Simulation summary

crystal & space group & case & method & E(compound) − E(competing-phase mixture) in DFT-LDA [meV/atom] \\
\hline
K2Se5 & Cmcm & compare: mixture & LDA against the same mixture & -23 \\
Fe₂RuAl & F4̄3m, No. 216 & compare: mixture & LDA against the same mixture & 203 \\
LuCu₃(BO₃)₂ & R3̄, No. 148 & compare: mixture & LDA against the same mixture & 191 \\
half-Heusler YNiBi & - & compare: mixture & LDA against the same mixture & -103 \\
Li₂AuSb & F4̄3m, No. 216 & compare: mixture & LDA against the same mixture & -18 \\
NbBe₂B₂ & I4/mmm, No. 139 & compare: mixture & LDA against the same mixture & 7 \\
LuMg₂Ga₂ & I4/mmm, No. 139 & compare: mixture & LDA against the same mixture & 62 \\
NaZnNi₂O₄ & C2/m, No. 12 & compare: mixture & LDA against the same mixture & 40 \\
LiIn₃Bi & P4mm, No. 99 & compare: mixture & LDA against the same mixture & -16 \\
AlGeO(BO₃) & Pnma, No. 62 & compare: mixture & LDA against the same mixture & 10 \\
kagome KV₃Sb₅ & - & compare: mixture & LDA against the same mixture & -48 \\
Fe₂B₃ & P6₃/mmc, No. 194 & compare: mixture & LDA against the same mixture & 24 \\